Simulation summary

Formula	Symmetry	Case	Theory	Remark	Surface formation energy [J m-2]
(110) orthorhombic GaAsO4 surface	C222_1	15.0 Å film	LDA	doubtful: it includes the strain energy of another functional's geometry	0.5
(11-20) trigonal SrZn2P2 surface	P-3m1	8.1 Å film	MACE-MPA-0 (machine-learned potential)	-	0.7
Cs2KNiF6	Fm-3m	(110) surface, 12.5 Å film	r²SCAN	doubtful: the reference from which the result counts may be unsound	0.1
(110) tetragonal Zr3ZnIn2 surface	P4/mmm	4.4 Å film	HISS	doubtful: it includes the strain energy of another functional's geometry	1.6